Computed values

compound  space group  system  functional  remark  result
ordered Ga0.75Al0.25P0.5Sb0.5  No. 156  (11-20) facet, 10.2 Å thick film  HSE06 hybrid DFT  -  VBM depth below vacuum 5.2 eV
In5GaTeSe5  P3m1  Cd substituting for Ga, 1 in 4  r²SCAN+D3(BJ)  -  net spin magnetization integrated over the cell 0.994 μ_B; maximum local spin moment 0.088 μ_B
Sc2ZrZn  P4/mmm  -  HSE06 hybrid DFT  doubtful  mean Fermi velocity ⟨v_F⟩ 2.851 10⁵ m/s
Fe11Si  No. 12  cobalt at the iron position (site 1 of 5), site fraction 1/33  DFT (PBEsol)  -  substitution energy 0.1 eV
In2Ga2BAs5  No. 8  (010) facet, 4.0 Å thick film  HSE06 hybrid DFT  -  calculated E_g (direct) 2.123 eV
La3Sn4Bi  No. 140  neutral lanthanum vacancy (8-fold site), supercell size: 32 atoms  DFT (PBEsol)  -  N(E) within ~0.4 eV of E_F 0.544 states/eV per atom
CaYSeS  No. 160  (11-20) facet, 5.9 Å thick film  r2SCAN meta-GGA  -  mean NN distance 2.755 Å; slab thickness between the outermost nuclei 4.255 Å; separation of the closest pair of atoms 2.680 Å
Ca5Bi3O12  P-62m  neutral Ca-on-Bi antisite, 40-atom cell, from the pure elements  HSE06 hybrid DFT  doubtful: it includes the strain energy of another functional's geometry  defect formation enthalpy ΔH_f -2.0 eV
Pb8Te  No. 139  -  optPBE-vdW  -  N(E) within ~0.2 eV of E_F 0.606 states/eV per atom
Ba7Sr4Ca  No. 164  -  B3LYP  doubtful  calculated largest gap near E_F 0.318 eV; calculated energy gap between occupied and unoccupied states 0.318 eV
ordered CdS0.2Te0.8  No. 44  (100) facet, 9.0 Å thick film  HSE06 hybrid DFT  -  calculated band-gap energy 2.3 eV
Pt2AuCu5  No. 139  -  DFT (PBEsol)  -  N(E) within ~0.4 eV of E_F 0.436 states/eV per atom
Ba2PtZn3Ga4  No. 115  -  r²SCAN+SOC  -  N(E) within ~0.4 eV of E_F 0.439 states/eV per atom
CdSnS2  No. 123  indium at the tin position, site fraction 1/8  vdW-DF-C09  -  substitution energy 0.0 eV
Ba5Ca  Amm2  (010) surface, 4.3 Å film  HSE06 hybrid DFT  -  vacuum work function 2.3 eV
Zr2Cu2GeSiSb2  P-4m2  neutral Zr-on-Ge antisite, 32-atom cell, from the pure elements  BEEF-vdW  doubtful: it includes the strain energy of another functional's geometry  defect formation enthalpy ΔH_f 1.9 eV